DFT results

We ran r2SCAN meta-GGA on K$_{3}$SrCO$_{7}$P (space group P2$_{1}$/m) and found that its 2p-projected electron count per O site in the occupied bands is 5.0 and its DOS-weighted average of E − E$_{VBM}$ over occupied O 2p states is -2.29 eV.
We ran r2SCAN meta-GGA on NaTlCaF6 (space group P42nm) and found that its avg. Bader charge (Na) is 0.91 e, its avg. Bader charge (Tl) is 1.95 e, its avg. Bader charge (Ca) is 1.69 e and its avg. Bader charge (F) is -0.76 e.
When Ni$_{2}$CoTi$_{3}$ (space group P-3m1) is calculated with r2SCAN meta-GGA, the principal EFG component V$_{zz}$ at the Co site is 0.26 ×10²¹ V/m², the asymmetry parameter of the electric field gradient at Co is 0.00, the Co quadrupolar coupling magnitude is 2.68 MHz and the maximum cobalt nuclear quadrupole resonance (NQR) frequency is 0.575 MHz.
We ran r²SCAN shifted to the HSE06 gap on URb$_{2}$Si$_{4}$O$_{12}$ (space group P-1) and found that its long-wavelength refractive index is 1.59, its electronic dielectric constant is 2.54, its refractive index at 589 nm is 1.61, its Δn (long-wavelength limit) is 0.058, its birefringence at a wavelength of 589 nm is 0.057 and its Abbe value is 57.
We ran r²SCAN+rVV10 on MgY$_{3}$Sr$_{3}$S$_{8}$ (space group R-3m) and found that its 4d-projected electron count per Y site in the occupied bands is 1.9, its 3p-projected electron count per S site in the occupied bands is 5.1 and its barycentre of the filled part of the S 3p band referenced to the Fermi energy is -4.20 eV.
When WMg$_{2}$Na$_{2}$O$_{6}$ (space group C2/m) is calculated with r2SCAN meta-GGA, the volume per atom is 11.7 Å³ per atom.
We ran r²SCAN+rVV10 on BaZnOTe (space group P63mc) and found that its 5s-projected electron count per Te site in the occupied bands is 1.9, its DOS-weighted average of E − E$_{VBM}$ over occupied Te 5s states is -10.55 eV, its 5p-projected electron count per Te site in the occupied bands is 5.2 and its DOS-weighted average of E − E$_{VBM}$ over occupied Te 5p states is -1.92 eV.
When SnK$_{2}$TeSe$_{2}$ (space group P-1) is calculated with r²SCAN+rVV10, the avg. Bader charge (K) is 0.82 e, the avg. Bader charge (Sn) is 1.04 e, the avg. Bader charge (Te) is -0.66 e and the avg. Bader charge (Se) is -1.01 e.
We ran r²SCAN shifted to the HSE06 gap on SrCrHO2 (space group P4/mmm) and found that its calculated excess of the optical onset over the energy gap is 0.64 eV, its lowest photon energy with direct absorption coefficient α$_{dir}$ ≥ 10 μm⁻¹ is 3.38 eV, its direct absorption coefficient at 589 nm is 0.00 per μm and its maximum theoretical PV efficiency for a 0.5-micrometer-thick absorber (direct absorption only) is 3.3 %.
We ran r2SCAN meta-GGA on CrIr2 (space group Pnma) and found that its plasma energy ħω_p is 3.00 eV, its square root of the mean-square Fermi velocity is 3.43 ×10⁵ m/s, its bulk resistivity × electron mean free path is 20.7 ×10⁻¹⁶ Ω m², its ω$_{p}$,min is 2.62 eV, its maximum plasma frequency is 3.29 eV and its resistivity × MFP along the best axis is 15.9 ×10⁻¹⁶ Ω m².
When U$_{2}$O$_{3}$Br$_{4}$ (space group C2/m) is calculated with r²SCAN+rVV10, the average Bader volume per U atom is 17.5 Å3, the average Bader volume per O atom is 16.9 Å3 and the average Bader volume per Br atom is 39.8 Å3.
When Zn$_{2}$YGdAs$_{2}$O$_{2}$ (space group P4mm) is calculated with r2SCAN meta-GGA, the basal-plane hole effective mass is 0.29 m_e and the hole effective mass along c is 1.9 m_e.
When BiTlCs$_{2}$Br$_{6}$ (space group P2$_{1}$/c) is calculated with r²SCAN+rVV10, the formation energy per atom is -1.38 eV atom⁻¹.
When Sn$_{2}$AgSe$_{4}$ (space group I-4) is calculated with r²SCAN+rVV10, the volume-normalised absorption cross-section of a small spherical particle in water over 400–700 nm is 10 μm²/μm³ and the volume-normalised absorption cross-section of a small spherical particle in water over 700–1350 nm is 3.5 μm²/μm³.
We ran r2SCAN meta-GGA on InHo (space group Pm-3m) and found that its 5d-projected electron count per Ho site in the occupied bands is 2.2, its barycentre of the filled part of the Ho 5d band referenced to the Fermi energy is -2.16 eV, its 5s-projected electron count per In site in the occupied bands is 1.1, its barycentre of the filled part of the In 5s band referenced to the Fermi energy is -6.01 eV, its 5p-projected electron count per In site in the occupied bands is 2.2 and its barycentre of the filled part of the In 5p band referenced to the Fermi energy is -2.41 eV.
We ran HSE06 hybrid DFT on BaSO3 (space group Pm) and found that its calculated electronic band gap is 6.00 eV.